Calculated properties

## originally pristine α-quartz SiO2(0001) siloxane surface that has adsorbed 3.5 HCl per square nanometer, 1.44 nm² cell
r²SCAN+rVV10 results
remark: a rebuilt layer, which a real surface needn't reach; from a provisional projection
mean ICOHP of the intact back bonds to O before the modification (surface Si bonded to 1 Cl of the added atoms): -9.16 eV
mean ICOHP of the intact back bonds to O after the modification (surface Si bonded to 1 Cl of the added atoms): -8.97 eV

## HBr/a-InGaZnO4 (coverage 3.4 nm⁻², clean starting surface), 1.16 nm² cell
r²SCAN+rVV10 results
remark: a rebuilt layer, which a real surface needn't reach; from a provisional projection; one patch of a glass that a learned potential made
mean ICOHP of the intact back bonds to O before the modification (surface In bonded to 1 Br of the added atoms): -4.43 eV
mean ICOHP of the intact back bonds to O after the modification (surface In bonded to 1 Br of the added atoms): -3.65 eV

## initially bare bixbyite Y2O3(111) surface at an adsorbed HCl coverage of 3.1 nm⁻², 1.94 nm² cell
r²SCAN+rVV10 results
remark: a rebuilt layer, which a real surface needn't reach; from a provisional projection
mean ICOHP of the intact back bonds to O before the modification (surface Y bonded to 1 Cl of the added atoms): -3.85 eV
mean ICOHP of the intact back bonds to O after the modification (surface Y bonded to 1 Cl of the added atoms): -3.44 eV

## rearranged OH-bearing amorphous Al2O3 surface at an adsorbed HF coverage of 1.8 nm⁻², 1.11 nm² cell
r²SCAN+rVV10 results
remark: a rebuilt layer, which a real surface needn't reach; from a provisional projection; one patch of a glass that a learned potential made
mean ICOHP of the intact back bonds to O before the modification (surface Al bonded to 2 F of the added atoms): -5.53 eV
mean ICOHP of the intact back bonds to O after the modification (surface Al bonded to 2 F of the added atoms): -5.65 eV